Calculated properties

the (42-63) twin boundary in WC-type TaN by LAK + Landauer transport (remark: the same calculation in r2SCAN missed its lab check on pure metals' clean boundaries; a lower structure may exist; sensitive to the cell, as the crystal has few channels) => specific resistance 188 fΩ m², mean electron reflectance 83.7 %, G/A (Landauer) 0.004445 ×10¹⁵ S/m²
Σ3 [1-10] (55-7)/(-1-13) asymmetric tilt boundary in fcc silver by r2SCAN + Landauer transport (remark: this method missed its lab check; may depend on the cell's size) => specific resistance 0.0986 fΩ m², average electron reflection coefficient, incident from the (55-7) grain 7.54 %, average electron reflection coefficient, incident from the (-1-13) grain 8.23 %, G/A (Landauer) 0.7999 ×10¹⁵ S/m²